{"formula": "low-density amorphous InGaZnO4 (5.24 g/cm³)", "case": "O atom (bonded to 1 In, 1 Ga and 1 Zn; 2.37 Å from the defect) at interstitial H (charge -1; as a hydroxyl; nearest metals Zn at 2.4 Å, Ga at 2.6 Å, In at 2.6 Å, In at 2.7 Å and Ga at 2.9 Å)", "xc": "r2SCAN", "remark": "not checked against measurements; a learned potential made the glass; metals trap two of the electrons, and in HSE06 such forms are almost never as stable as charge +1; without the cell's charged background, about 0.2 eV higher per unit of positive charge; with the core hole its sign may differ", "initial-state contribution to the O 1s binding energy shift from the average over O atoms in the defect-free film [eV]": -0.33, "initial-state oxygen 1s core-electron binding energy minus that of the same atom without the defect [eV]": 0.09}